DFT results

According to r2SCAN, interstitial Ni in ZrN in Fm-3m has a QTAIM atomic charge q(Ni) of 0.18 e, a μ(Ni) of 0.0 μB, a defect relaxation volume of 14.4 Å3, a d_min(Ni-N) of 2.02 Å and a d_min(Ni-Zr) of 2.28 Å. According to r2SCAN, an added Ni atom in a-SiCN:H (H content 39 at.%) (defect charge +1, energetically preferred site of each cell, arithmetic mean over cells) (remark: the glass is a bond-switching model) has an electrons lost by Ni according to Bader charge analysis of 0.55 e and a total magnetic moment of 1 μB. According to r2SCAN on r2SCAN+rVV10 geometries, a surface Ni atom (bonded to 4 Si, and to S of the adsorbate; level with the adsorbate-free surface's top heavy atom) beside adsorbed atomic S on bare NiSi(010), in the setting Pnma, whose b is the shortest axis (coverage 0.89 per nm²) (remark: the thin slab distorts; the surface is metastable, as it has a lower form; a bond of the surface opens) has a Bader charge on Ni in the ground state of -0.37 e and a final-state partial charge on Ni from Bader analysis, including the charge of the core hole of 0.00 e. According to r2SCAN, Ni_Ru at the ISF on the (111) plane in ruthenium in Fm-3m, #225 has a Bader charge of Ni at the site nearest the fault plane of 0.02 e, a distance between nickel and its closest atom, for Ni on the site nearest the fault plane of 2.618 Å, a Bader charge of Ni far from the fault of 0.02 e, a Ni nearest-neighbour distance far from the fault plane of 2.666 Å and a defect relaxation volume away from the fault, in the bulk-like region of -2.6 Å3. At the rev-vdW-DF2 level, single Ni atom on freestanding monolayer 1H-TaS2 with an O_S substitutional defect in the upper face (relaxed adsorption geometry, approach from above) shows an electrons lost by Ni according to Bader charge analysis of 0.33 e, a Hirshfeld magnetic moment of Ni of 0.00 μB, a total magnetic moment of 0 μB, a d_min(Ni–O) of 1.93 Å, a d_min(Ni–S) of 2.13 Å and a d_min(Ni–Ta) of 2.61 Å. At the r2SCAN+rVV10 level, lone Ni atom on a substrate-free h-BN monolayer having a single vacancy at an B site (in its adsorbed configuration) shows an electrons lost by Ni according to Bader charge analysis of 1.05 e, a Hirshfeld magnetic moment of Ni of 0.78 μB, a total magnetic moment of 1 μB and a d_min(Ni–N) of 1.75 Å. At the r2SCAN level, vacancy-assisted Ni migration in tantalum nitride in P-6m2, #187 (substitutional on the N site, paired with V_N) shows a net atomic charge of Ni from Bader analysis, lowest-energy state of -1.23 e, a magnetic moment of Ni in the lowest-energy state of 0.0 μB, a ΔV_rel (ground state) of 9.7 Å3, a shortest Ni-Ta distance in the lowest-energy state of 2.22 Å and a shortest Ni-N distance in the lowest-energy state of 2.69 Å. According to r2SCAN+rVV10, Ni adatom on free-standing 1T-phase PtSe2 monolayer with a single Pt monovacancy (adsorbed from below) has an electrons lost by Ni according to Bader charge analysis of 0.39 e, a Hirshfeld magnetic moment of Ni of 0.73 μB, a total magnetic moment of 0 μB, a d_min(Ni–Se) of 2.31 Å and a d_min(Ni–Pt) of 2.42 Å. According to r2SCAN, an added Ni atom in a-SiN:H (H content 20 at.%) (defect charge +2, energetically preferred site of each cell, arithmetic mean over cells) (remark: the glass is a bond-switching model; the guest binds to a flaw of the glass in some cells) has an electrons lost by Ni according to Bader charge analysis of 1.04 e and a total magnetic moment of 2 μB. According to r2SCAN, interstitially incorporated Ni in amorphous Al2O3 (q = +1, cell-to-cell mean) (remark: a learned potential made the glass) has a Bader charge of Ni at the migration saddle point of 0.54 e, a saddle-point net spin moment for migration of 1 μB, a nearest-neighbor distance of Ni at the transition state of migration of 1.92 Å and a strain energy of the amorphous host at the migration saddle point of 2.02 eV. According to r2SCAN, a substitutional Ni atom in rhodium in Fm-3m, #225 has a QTAIM atomic charge q(Ni) of 0.27 e, a μ(Ni) of 0.88 μB, a defect relaxation volume of -2.3 Å3 and a d_min(Ni-Rh) of 2.67 Å. At the r2SCAN+rVV10 level, single Ni adatom on a free-standing pristine 1H-MoTe2 monolayer (in its adsorbed configuration) shows an electrons lost by Ni according to Bader charge analysis of -0.23 e, a Hirshfeld magnetic moment of Ni of 0.00 μB, a total magnetic moment of 0 μB, a d_min(Ni–Mo) of 2.37 Å and a d_min(Ni–Te) of 2.47 Å. According to r2SCAN on r2SCAN+rVV10 geometries, a surface Ni atom (bonded to H, 6 Al and 4 Ni, and to Ge of the adsorbate; level with the adsorbate-free surface's top heavy atom; one of 2 alike) beside reacted GeH4 (split into GeH3 (on Ni) and H (on Ni)) on pristine NiAl (110) facet (areal coverage of 1.08 per square nanometer) (remark: other products may be lower) has a Bader charge on Ni in the ground state of -1.30 e, a final-state partial charge on Ni from Bader analysis, including the charge of the core hole of -0.55 e and a spread of the Ni 2p3/2 initial-state shifts across like atoms (highest minus lowest) of 0.13 eV. At the r2SCAN level, Ni interstitial migration in tungsten mononitride in Pm-3m, #221 shows a Q_B(Ni, TS) from Bader charge analysis of -0.02 e, a magnetic moment of Ni at the transition state of 0.0 μB, a relaxation volume ΔV_rel at the transition state of 14.1 Å3, a closest Ni-N contact in the saddle-point configuration of 2.05 Å and a closest Ni-W contact in the saddle-point configuration of 2.13 Å. According to r2SCAN, interstitially incorporated Ni in amorphous Si3N4 (q = +1, cell-to-cell mean) (remark: a learned potential made the glass) has a Bader charge of Ni at the migration saddle point of 0.49 e, a saddle-point net spin moment for migration of 1 μB, a nearest-neighbor distance of Ni at the transition state of migration of 1.86 Å and a strain energy of the amorphous host at the migration saddle point of 1.66 eV. According to r2SCAN, Mo-site Ni at the energy barrier top for 1/2[11-1] shear on (112) in molybdenum in Im-3m, #229 has a Bader charge of Ni at the site nearest the fault plane of -0.58 e, a distance between nickel and its closest atom, for Ni on the site nearest the fault plane of 2.543 Å, a Bader charge of Ni far from the fault of -0.46 e, a Ni nearest-neighbour distance far from the fault plane of 2.732 Å and a defect relaxation volume away from the fault, in the bulk-like region of -4.1 Å3.